Simulation summary

According to r²SCAN, InAlF6 in R-3 (at 600 K) has a median mean free path of heat carriers of 13 nm, a median velocity of the phonons responsible for heat conduction of 3.2 km/s and a median phonon lifetime (heat-carrying modes) of 3.9 ps.

At the r2SCAN+rVV10 level, As2 Ge1 K2 in Ibam (at a temperature of 300 K) shows a median mean free path of heat carriers of 17 nm, a median velocity of the phonons responsible for heat conduction of 2.0 km/s and a median phonon lifetime (heat-carrying modes) of 6.6 ps.

According to r2SCAN+U, Ba3 Mn1 O9 Ru2 in P-3m1 (at a temperature of 300 K) has a median mean free path of heat carriers of 27 nm, a median velocity of the phonons responsible for heat conduction of 3.0 km/s and a median phonon lifetime (heat-carrying modes) of 8.1 ps.

According to r²SCAN, Ge2 Mg1 Sr3 in Ibam (at a temperature of 600 K) has a median mean free path of heat carriers of 8.7 nm, a median velocity of the phonons responsible for heat conduction of 2.0 km/s and a median phonon lifetime (heat-carrying modes) of 3.8 ps.

At the r2SCAN+U level, Ba1 Co2 O7 Sn2 in C2/m (at a temperature of 300 K) shows a median mean free path of heat carriers of 20 nm, a median velocity of the phonons responsible for heat conduction of 3.0 km/s and a median phonon lifetime (heat-carrying modes) of 6.5 ps.

At the r²SCAN level, Cu1 Fe2 In1 Se4 in I-42m (at a temperature of 300 K) shows a median mean free path of heat carriers of 120 nm, a median velocity of the phonons responsible for heat conduction of 2.1 km/s and a median phonon lifetime (heat-carrying modes) of 51 ps.

At the r2SCAN+rVV10 level, Mn2 Te6 Ti1 in C2/m (at a temperature of 300 K) shows a median mean free path of heat carriers of 31 nm, a median velocity of the phonons responsible for heat conduction of 1.5 km/s and a median phonon lifetime (heat-carrying modes) of 19 ps.

At the r²SCAN level, BaLaZrN3 in P21/m (at 600 K) shows a median mean free path of heat carriers of 9.5 nm, a median velocity of the phonons responsible for heat conduction of 2.5 km/s and a median phonon lifetime (heat-carrying modes) of 3.4 ps.